Calculated properties

Crystal  System  Method  Remark  Lower bound of log10 of the TiN(100)-to-Si3N4 uptake-rate ratio at 350 °C  log10 of the TiN(100)/Si3N4 uptake rate ratio, upper limit, at 350 °C
clean TiN(100) vs. amorphous Si3N4 (4.3 NH2/nm², 4.3 NH/nm²)  initial uptake of RuO4 after the inhibitor trichloro(propyl)silane (100 Pa; a full layer wherever it stays), precursor at 10 Pa  transition-state theory on optB88-vdW//r²SCAN+rVV10 (no better than guessing on published processes)  r2SCAN+rVV10 missed its lab check on sticking probabilities; first steps on ideal surfaces, not a film's selectivity; one patch of a glass that a learned potential made; the limits are for a further step that takes 1 s or no time; the slab has a lower form; this approach missed its lab check on selectivity; uptake on Si3N4 may be too low; uptake on TiN(100) may be too high  8.6  10.3